Calculations on TiBiSbO6 (#163) with r2SCAN yield a Bi RMS displacement per axis at 0 K of 0.034 Å, a Ti RMS displacement per axis at 0 K of 0.041 Å, a Sb RMS displacement per axis at 0 K of 0.031 Å and an O RMS displacement per axis at 0 K of 0.057 Å.